Calculated properties

LaPdBi (P63mc) / r²SCAN+rVV10 / shear modulus G: 31 GPa / modulus of elasticity in tension: 81 GPa; vs measured: LaPdBi (half-Heusler, F-43m): Young's modulus 83 GPa (polycrystal, PEM)
TiNi6Al (Fm-3m) / r²SCAN / mass density: 7.95 g/cm^3 / energy above the convex hull of competing phases: 20 meV atom⁻¹ / cohesion energy: 4.96 eV per atom / N(E_F): 0.52 per eV per atom
TlRaO2Br (P4mm, tetragonal) / r²SCAN+rVV10 / magnetic moment per atom: 0.0 μ_B/atom
EuInBS4 (I-4, tetragonal) / r²SCAN+U, with Eu²⁺ and U = 5 eV / band gap calculated using r²SCAN+U with explicit 4f electrons: 2.32 eV
rubidium hexafluorobismuthate (Fm-3m, cubic) / HSE06 / calculated smallest valence-to-conduction band separation at the same k-point: 5.92 eV / mass density: 3.04 g/cm^3
LiBaF3 (P63/mmc) / r²SCAN / mass density: 5.29 g/cm^3 / energy above the convex hull of competing phases: 9 meV atom⁻¹ / cohesion energy: 5.04 eV per atom; vs measured: LiBaF3 (Pm-3m): density 5.2 g/cm³
GdFe4Zn2Al6 (Immm, orthorhombic) / r²SCAN / mass density: 5.84 g/cm^3 / cohesion energy: 3.93 eV per atom / N(E_F): 0.452 per eV per atom
NiRh2S4 (Fd-3m) / r²SCAN / largest atomic magnetic moment: 0.54 μ_B / μ_0M: 0.00 T / magnitude of the spin polarization at the Fermi level: 0.0 % / energetic preference for ferromagnetism over the lowest-lying alternative ordering: -5 meV per magnetic atom
KCaAs (P6_3/mmc, hexagonal) / r²SCAN+rVV10 / magnetic moment per atom: 0.0 μ_B/atom
PaUMo2B6 (P-6m2, hexagonal) / PBE / magnetic moment per atom: 0.0 μ_B/atom
KCu3Se2 (C2/m, monoclinic) / HSE06 / calculated smallest valence-to-conduction band separation at the same k-point: 1.07 eV
Rb8Fe2O7 (P2_1/c, monoclinic) / r²SCAN / formation enthalpy: -1.5 eV per atom